{"formula": "a-SiO2 (4.1 Si-CH3/nm²)", "case": "C atom (in a molecule with no bond to the surface; bonded to 3 H and C; 1.5 Å above the adsorbate-free surface's top heavy atom) of intact adsorbed (3-aminopropyl)triethoxysilane, adsorption density 0.69 nm⁻²", "xc": "PBEsol ΔSCF on r2SCAN+rVV10 geometries", "remark": "not checked against measurements; one small patch, and a learned potential made the glass", "core-level C 1s binding-energy shift (relative to C bonded to 3 H and C in gaseous APTES) [eV]": -0.76}